Within HSE06 on r2SCAN geometries, an O atom (bonded to 1 Ga and 2 Zn; 2.41 Å from the defect) at an O vacancy holding one H (charge -1; as H on metal; the missing O was bonded to 2 In and 1 Ga; nearest metals Ga at 1.5 Å, In at 1.8 Å, In at 2.3 Å, Zn at 3.1 Å and Zn at 3.2 Å) in melt-quenched amorphous InGaZnO<sub>4</sub> (quench rate 3 K/ps) (remark: such values missed their lab check; a learned potential made the glass; it may ionize in a larger cell; metals trap two of the electrons, and in HSE06 such forms are almost never as stable as charge +1) is found to have an oxygen-17 quadrupolar coupling C_Q of 5.08 MHz.